Simulation summary

Q: What does ωB97M-V//ωB97X-D3(BJ) give for the gas-phase ion-pair formation e⁻ + MoCpH(CO) → MoH(CO)⁺ + Cp⁻ + e⁻ (remark: not checked against measurements)?
A: The thermochemical threshold at 0 K is 9.17 eV.

Task: estimate the r2SCAN-D4//ωB97X-D3(BJ) result for the gas-phase DEA channel SiF(OH)$_2$ + e⁻ → SiF(OH) + OH⁻ (remark: not checked against measurements).
Answer: thermochemical threshold at 0 K 1.99 eV

Task: estimate the B2GP-PLYP-D3(BJ)//ωB97X-D3(BJ) result for the gas-phase ion-pair formation e⁻ + SbH2F → SbHF⁺ + H⁻ + e⁻ (remark: not checked against measurements).
Answer: thermochemical threshold at 0 K 10.78 eV

Task: estimate the r2SCAN-D4//ωB97X-D3(BJ) result for the gas-phase dissociative ionization e⁻ + AlMe3(NCMe) → AlMe2(NCMe)⁺ + CH3 + 2 e⁻ (NCMe: acetonitrile) (remark: not checked against measurements).
Answer: thermochemical threshold at 0 K 8.00 eV

Task: estimate the r2SCAN-D4//ωB97X-D3(BJ) result for dissociative electron ionisation of an isolated TaF$_5$(AsH$_3$) molecule giving neutral TaF$_4$(AsH$_3$), F⁺ and 2 outgoing electrons (remark: not checked against measurements).
Answer: thermochemical threshold at 0 K 23.79 eV

Task: estimate the r2SCAN-D4//ωB97X-D3(BJ) result for the gas-phase ion-pair formation e⁻ + CH2F2 → CHF2⁺ + H⁻ + e⁻ (remark: not checked against measurements).
Answer: thermochemical threshold at 0 K 12.21 eV

Q: What does PBE0-D3(BJ)//ωB97X-D3(BJ) give for dissociative electron ionisation of an isolated CuCl(NH$_3$) molecule into CuCl⁺, neutral NH$_3$ and 2 outgoing electrons (remark: not checked against measurements)?
A: The thermochemical threshold at 0 K is 11.73 eV.

Task: estimate the ωB97M-V//ωB97X-D3(BJ) result for the gas-phase dissociative electron attachment e⁻ + acnac → CH3NCCHC(O)CH3 + CH3⁻ (parent molecule: the neutral radical of the 4-methylamino-3-penten-2-onato ligand) (remark: not checked against measurements).
Answer: thermochemical threshold at 0 K 1.56 eV

Q: What does r2SCAN-D4//ωB97X-D3(BJ) give for the gas-phase dissociative ionization e⁻ + Si(SiH3)3 → Si(SiH3)2⁺ + SiH3 + 2 e⁻ (remark: not checked against measurements)?
A: The thermochemical threshold at 0 K is 10.51 eV.

Q: What does CCSD(T)//ωB97X-D3(BJ) give for the gas-phase dissociative electron attachment e⁻ + SiCl2(NCMe) → SiCl(NCMe) + Cl⁻ (NCMe: acetonitrile) (remark: not checked against measurements)?
A: The thermochemical threshold at 0 K is 0.62 eV.

Q: What does PBE0-D3(BJ)//ωB97X-D3(BJ) give for dissociative electron ionisation of an isolated WO$_2$(NH$_2$)$_2$ molecule into WO$_2$(NH$_2$)⁺, neutral NH$_2$ and 2 outgoing electrons (remark: not checked against measurements)?
A: The thermochemical threshold at 0 K is 12.91 eV.

Q: What does B2GP-PLYP-D3(BJ)//ωB97X-D3(BJ) give for the gas-phase dissociative ionization e⁻ + AlCl2(NEt2) → AlCl(NEt2)⁺ + Cl + 2 e⁻ (remark: not checked against measurements)?
A: The thermochemical threshold at 0 K is 11.52 eV.

Task: estimate the CCSD(T)//ωB97X-D3(BJ) result for dissociative electron capture by CrH yielding Cr⁻ + H in the gas phase (remark: not checked against measurements).
Answer: thermochemical threshold at 0 K 1.59 eV

Task: estimate the PBE0-D3(BJ)//ωB97X-D3(BJ) result for the gas-phase ion-pair formation e⁻ + GeCl3(OiPr) → GeCl3⁻ + OiPr⁺ (rearranged) + e⁻ (remark: not checked against measurements).
Answer: thermochemical threshold at 0 K 5.42 eV

Q: What does r2SCAN-D4//ωB97X-D3(BJ) give for the gas-phase ion-pair formation e⁻ + Ge(allyl)Cl3 → GeCl3⁻ + allyl⁺ + e⁻ (remark: not checked against measurements)?
A: The thermochemical threshold at 0 K is 6.92 eV.

Task: estimate the ωB97M-V//ωB97X-D3(BJ) result for the gas-phase dissociative ionization e⁻ + MoO(Me-amd) → Mo(Me-amd)⁺ + O + 2 e⁻ (Me-amd: N,N'-dimethylacetamidinato) (remark: not checked against measurements).
Answer: thermochemical threshold at 0 K 12.26 eV